[r²SCAN] IrPdIn2 (space group Fm-3m): ε2^inter(0.5 eV) = 32, ε2^inter(0.75 eV) = 26, ε2^inter(1 eV) = 8.9, ε2^inter(1.25 eV) = 7.2, ε2^inter(1.5 eV) = 7.4, ε2^inter(2 eV) = 9.9